DFT results

1. pyrochlore holmium stannate: r²SCAN (on a learned potential's structures, which DFT didn't relax again where its forces were small, with any size correction from that potential's own relaxations) migration barrier for interstitial H along the easiest path 0.554 eV
2. ZnMnGeO₄ [Pnma, orthorhombic]: r²SCAN+U (on a learned potential's structures, which DFT didn't relax again where its forces were small, with any size correction from that potential's own relaxations) migration barrier for interstitial H along the easiest path 0.242 eV
3. TbTiO₃Cl [C2/m, monoclinic]: r²SCAN (on a learned potential's structures, which DFT didn't relax again where its forces were small, with any size correction from that potential's own relaxations) migration barrier for interstitial H along the easiest path 0.665 eV
4. MgZnSnO₄ [Imma, orthorhombic]: r²SCAN (on a learned potential's structures, which DFT didn't relax again where its forces were small, with any size correction from that potential's own relaxations) migration barrier for interstitial H along the easiest path 0.228 eV
5. SmTiO3Cl [C2/m]: r²SCAN (on a learned potential's structures, which DFT didn't relax again where its forces were small, with any size correction from that potential's own relaxations) migration barrier for interstitial H along the easiest path 0.572 eV